compound; case; functional; remark; result
a-SiO2 with an OH site density of 4.1 sites/nm²; "reaction O-[C3H9Si]* + Ru(EtCp)2 → O-Ru(EtCp)* + [C3H9Si]EtCp (Ru(EtCp)2 = bis(ethylcyclopentadienyl)ruthenium) at a full inhibitor layer of (diethylamino)trimethylsilane (bound by SiMe3(NEt2) + H* → SiC3H9* + C4H11N; 2.8 per nm²), cell footprint 1.45 nm², gas pressure set to 10 Pa"; transition-state theory on r²SCAN+rVV10; "not checked against measurements; a structure isn't fully relaxed; from a constrained structure, not a true saddle; one patch of a glass that a learned potential made; the final products' energy is unknown; the slab has a lower form; with estimated vibrations"; "log10 of the net rate per site in s⁻¹, ignoring competing reactions (150 °C) -31.2; log10 of the net rate per site in s⁻¹, ignoring competing reactions (250 °C) -25.9; log10 of the net rate per site in s⁻¹, ignoring competing reactions (350 °C) -22.2"
amorphous Si3N4 with surface densities of 4.3 NH2 and 4.3 NH per nm²; "reaction tBuCOOH → O2CtBu* + H* (by O-H scission, opening one of the surface's Si-N bonds; tBuCOOH = pivalic acid), cell footprint 1.16 nm², gas pressure set to 10 Pa"; transition-state theory on ωB97M-V//r²SCAN+rVV10; "r2SCAN+rVV10 missed its lab check on sticking probabilities; its edge-sharing tetrahedra may be unusually reactive; one patch of a glass that a learned potential made; the product can fall back, so it assumes a further step that takes 1 s; the slab has a lower form"; "log10 of the net rate per site in s⁻¹, ignoring competing reactions (150 °C) 2.4; log10 of the net rate per site in s⁻¹, ignoring competing reactions (250 °C) -0.6; log10 of the net rate per site in s⁻¹, ignoring competing reactions (350 °C) -2.7; log10 of the net rate per site in s⁻¹, ignoring competing reactions (450 °C) -4.2"
Ru(0001) (clean surface); "reaction HfCpCl3 → Hf(C5H5)Cl2* + Cl* (HfCpCl3 = trichloro(cyclopentadienyl)hafnium) at a full inhibitor layer of bis(dimethylamino)dimethylsilane (bound by SiMe2(NMe2)2 → SiC6H17N2* + ½ H2; 1.9 per nm²), less one molecule per cell,, cell footprint 1.57 nm², gas pressure set to 10 Pa"; transition-state theory on r²SCAN+rVV10; "not checked against measurements; the product can fall back, so it assumes a further step that takes 1 s; with estimated vibrations"; "log10 of the net rate per site in s⁻¹, ignoring competing reactions (150 °C) 1.3; log10 of the net rate per site in s⁻¹, ignoring competing reactions (250 °C) 1.2; log10 of the net rate per site in s⁻¹, ignoring competing reactions (350 °C) 1.1"
W(110) (clean surface); "reaction [C5H13O2Si]* + Hf(OtBu)4 → OtBu* + [C5H13O2Si]Hf(OtBu)3* (Hf(OtBu)4 = tetrakis(tert-butoxo)hafnium) at a full inhibitor layer of trimethoxy(propyl)silane (bound by Si(nPr)(OMe)3 → SiC5H13O2* + CH2O* + ½ H2; 2.0 per nm²), cell footprint 1.48 nm², gas pressure set to 10 Pa"; transition-state theory on rev-vdW-DF2//r²SCAN+rVV10; "not checked against measurements; from a constrained structure, not a true saddle; the final products' energy is unknown; with estimated vibrations"; "log10 of the net rate per site in s⁻¹, ignoring competing reactions (150 °C) -61.0; log10 of the net rate per site in s⁻¹, ignoring competing reactions (250 °C) -50.8; log10 of the net rate per site in s⁻¹, ignoring competing reactions (350 °C) -43.8"
a-Al2O3 with an OH site density of 7.2 sites/nm²; reaction SiH3Cl → SiH3* + Cl*, cell footprint 1.11 nm², gas pressure set to 10 Pa; transition-state theory on r²SCAN+rVV10; "this method missed its lab check on sticking probabilities; a lower path may exist; a product has no bond to the surface, and might desorb; includes a surface proton's move; one patch of a glass that a learned potential made; the product can fall back, so it assumes a further step that takes 1 s; the slab has a lower form; with estimated vibrations"; "log10 of the net rate per site in s⁻¹, ignoring competing reactions (150 °C) -3.9; log10 of the net rate per site in s⁻¹, ignoring competing reactions (250 °C) -4.0; log10 of the net rate per site in s⁻¹, ignoring competing reactions (350 °C) -5.5; log10 of the net rate per site in s⁻¹, ignoring competing reactions (450 °C) -6.6"